rhombohedral RbDyS$_{2}$(10$\bar{1}$4)/orthorhombic FeP$_{2}$(010) by r2SCAN+rVV10 -> work of separation 0.55 J/m², shortest distance across 2.16 Å, interface dipole -1.94 eV
film of crystalline MoC on amorphous HfSiO$_{4}$ by r2SCAN with HSE06 band edges (remark: a learned potential made the glass; doubtful) -> hole barrier 4.065 eV
cubic Nb$_{3}$Ge(110)/cubic CdTe(110) by r2SCAN+rVV10 (remark: this method failed a lab check: work of separation) -> work of separation 2.25 J/m²
Ag(001) on ZnO(10−10) (wurtzite structure) by r2SCAN+rVV10 -> spacing 2.11 Å
TiTe on Si(110) by DFT-r2SCAN -> interface energy 0.76 J/m²
Pd(001) coating on Sn-terminated CaSnO$_{3}$(010) by r2SCAN+rVV10 (remark: this method failed a lab check: a work of adhesion's change between two substrates) -> work of separation 1.96 J/m², work of adhesion (at most twice the metal's surface energy) 1.96 J/m², contact angle 94 degrees
Ba on top of SiGe(110) by r2SCAN with HSE06 band edges -> electron barrier 0.64 eV, hole barrier 0.39 eV
film of crystalline NbZr on amorphous ZrO$_{2}$ by DFT-r2SCAN (remark: a learned potential made the glass; this method failed its lab check) -> effective work function 3.554 eV
Re(0001) coating on MoO$_{2}$(010) by r2SCAN+rVV10 -> work of separation 2.37 J/m², work of adhesion (at most twice the metal's surface energy) 2.37 J/m², contact angle 105 degrees, spacing 1.41 Å
ZrVSi on AlGaN2(000-1) by DFT-r2SCAN -> interface energy 0.54 J/m²
tetragonal InGaSb$_{2}$(001) [zincblende (100)]/chalcopyrite ZnSnSb$_{2}$(100) interface, fit 3 by r2SCAN+rVV10 with dielectric-dependent hybrid r2SCAN band edges (remark: not checked against measurements) -> valence offset (film less substrate) 0.00 eV, conduction offset (film less substrate) -0.27 eV
orthorhombic Fe$_{3}$Al$_{2}$Si$_{4}$(021)/cubic NaF(100) by r2SCAN+rVV10 (remark: this method failed a lab check: work of separation) -> work of separation 0.56 J/m²